With PBEsol, we obtain for Ag₂BaZn (R3̄m) a bulk modulus K of 44 GPa.
With HSE06, we obtain for AsPSn₂Sr₂ (Pm) (remark: doubtful) an enthalpy of mixing ΔH_mix from the Cmcm end members SrSnAs and SrSnP of 12.06 meV/atom.
Calculations on austenite GaMn₂Ni with PBEsol (remark: doubtful) yield a lowest Γ-point phonon frequency excluding acoustic modes (imaginary reported as negative) of 192.2 1/cm.
Calculations on AsCl₃FRb (P1) with HSE06 yield a calculated minimum direct band gap of 4.853 eV.